First-principles data

Crystal & Space group & Theory & Result & experiment \\
\hline
TiMg$_{2}$B$_{6}$ & P6/mmm & DFT-r2SCAN & ρ$_{calc}$ 3.23 g/cm^3; decomposition energy (negative if stable) 18 meV/atom; cohesive energy E$_{c}$ 5.50 eV per atom; electronic density of states at the Fermi level N(E$_{F}$) 0.21 per eV per atom & - \\
LiInTe2 & Pna21 & r²SCAN+rVV10 & ρ$_{calc}$ 4.77 g/cm^3; decomposition energy (negative if stable) -28 meV/atom; cohesive energy E$_{c}$ 3.06 eV per atom & LiInTe2 (tetragonal, I-42d): density = 4.87 g/cm³ \\
TaLaSi$_{2}$N$_{4}$S & P-6c2 & DFT-r2SCAN & ρ$_{calc}$ 5.66 g/cm^3; cohesive energy E$_{c}$ 6.21 eV per atom; electronic density of states at the Fermi level N(E$_{F}$) 0.308 per eV per atom & - \\
BeZn$_{2}$Te$_{3}$ & Cmc2$_{1}$ & r²SCAN+rVV10 & ρ$_{calc}$ 5.55 g/cm^3; decomposition energy (negative if stable) 9 meV/atom; cohesive energy E$_{c}$ 2.96 eV per atom & - \\
AlInO$_{3}$ & R3c & DFT-r2SCAN & ρ$_{calc}$ 6.20 g/cm^3; decomposition energy (negative if stable) 60 meV/atom; cohesive energy E$_{c}$ 5.42 eV per atom & - \\
ReW$_{2}$Ti & Pmma & DFT-r2SCAN & ρ$_{calc}$ 16.13 g/cm^3; decomposition energy (negative if stable) 26 meV/atom; cohesive energy E$_{c}$ 7.29 eV per atom; electronic density of states at the Fermi level N(E$_{F}$) 0.41 per eV per atom & - \\
HfCuTlS$_{3}$ & Cmcm & DFT-r2SCAN & ρ$_{calc}$ 7.01 g/cm^3; decomposition energy (negative if stable) -66 meV/atom; cohesive energy E$_{c}$ 4.71 eV per atom & - \\
Ag3O & P-31m & r²SCAN+rVV10 & ρ$_{calc}$ 9.42 g/cm^3; decomposition energy (negative if stable) -44 meV/atom; cohesive energy E$_{c}$ 3.23 eV per atom; electronic density of states at the Fermi level N(E$_{F}$) 0.14 per eV per atom & - \\
ZnFe$_{3}$ & Pm-3m & revTPSS & ρ$_{calc}$ 8.35 g/cm^3; electronic density of states at the Fermi level N(E$_{F}$) 0.72 per eV per atom & - \\
melilite-type Al$_{2}$Ca$_{2}$GeO$_{7}$ & - & DFT-r2SCAN & ρ$_{calc}$ 3.44 g/cm^3; decomposition energy (negative if stable) 39 meV/atom; cohesive energy E$_{c}$ 5.91 eV per atom & - \\
W$_{6}$VO$_{12}$ & P1 & DFT-r2SCAN & ρ$_{calc}$ 9.33 g/cm^3; decomposition energy (negative if stable) 107 meV/atom; cohesive energy E$_{c}$ 6.55 eV per atom & - \\
scheelite-type YAsO4 & I41/a & DFT-r2SCAN & ρ$_{calc}$ 5.41 g/cm^3; decomposition energy (negative if stable) 7 meV/atom; cohesive energy E$_{c}$ 5.67 eV per atom & YAsO4 (chernovite, I41/amd): density = 4.866 g/cm³ (single crystal, calculated from X-ray cell) \\
BeIr$_{3}$RuSi$_{2}$ & Pnma & DFT-r2SCAN & ρ$_{calc}$ 14.13 g/cm^3; decomposition energy (negative if stable) 51 meV/atom; cohesive energy E$_{c}$ 6.45 eV per atom; electronic density of states at the Fermi level N(E$_{F}$) 0.19 per eV per atom & - \\
Bi$_{2}$Sr$_{5}$O$_{2}$ & P4/mmm & r²SCAN+rVV10 & ρ$_{calc}$ 5.75 g/cm^3; decomposition energy (negative if stable) 61 meV/atom; cohesive energy E$_{c}$ 4.25 eV per atom & - \\
FeMn$_{2}$H$_{5}$ & P4/nmm & DFT-r2SCAN & ρ$_{calc}$ 4.85 g/cm^3; decomposition energy (negative if stable) 71 meV/atom; cohesive energy E$_{c}$ 2.88 eV per atom; electronic density of states at the Fermi level N(E$_{F}$) 0.09 per eV per atom & - \\
Sc2AsSe & P63/mmc & DFT-r2SCAN & ρ$_{calc}$ 4.90 g/cm^3; decomposition energy (negative if stable) -12 meV/atom; electronic density of states at the Fermi level N(E$_{F}$) 0.54 per eV per atom & - \\
Ru$_{8}$Zn$_{3}$Te$_{19}$ & Cmc2$_{1}$ & r²SCAN+rVV10 & ρ$_{calc}$ 8.04 g/cm^3; decomposition energy (negative if stable) 40 meV/atom; cohesive energy E$_{c}$ 3.94 eV per atom & - \\
Hf$_{3}$NiS$_{6}$ & R-3 & DFT-r2SCAN & ρ$_{calc}$ 6.81 g/cm^3; decomposition energy (negative if stable) 81 meV/atom; electronic density of states at the Fermi level N(E$_{F}$) 0.21 per eV per atom & - \\
Ruddlesden–Popper V$_{2}$Sr$_{3}$O$_{7}$ & - & DFT-r2SCAN & ρ$_{calc}$ 5.33 g/cm^3; decomposition energy (negative if stable) -1 meV/atom; cohesive energy E$_{c}$ 5.93 eV per atom; electronic density of states at the Fermi level N(E$_{F}$) 0.22 per eV per atom & - \\
Bi$_{3}$LiTe$_{2}$ & R-3m & r²SCAN+rVV10 & ρ$_{calc}$ 7.66 g/cm^3; decomposition energy (negative if stable) 28 meV/atom; cohesive energy E$_{c}$ 2.76 eV per atom; electronic density of states at the Fermi level N(E$_{F}$) 0.03 per eV per atom & - \\
BiAl2Sb & I-42d, no. 122 & r²SCAN+rVV10 & ρ$_{calc}$ 5.24 g/cm^3; decomposition energy (negative if stable) 14 meV/atom; cohesive energy E$_{c}$ 3.31 eV per atom & - \\
Ni$_{3}$NaO$_{6}$ & C2/m & r²SCAN+U & ρ$_{calc}$ 4.38 g/cm^3; decomposition energy (negative if stable) 76 meV/atom & - \\
Ga$_{2}$SeS & R3m & DFT-r2SCAN & ρ$_{calc}$ 4.31 g/cm^3; decomposition energy (negative if stable) 12 meV/atom; cohesive energy E$_{c}$ 3.51 eV per atom & - \\
Pt$_{2}$B & R-3m & rev-vdW-DF2 & ρ$_{calc}$ 16.87 g/cm^3; decomposition energy (negative if stable) 34 meV/atom; electronic density of states at the Fermi level N(E$_{F}$) 0.27 per eV per atom & - \\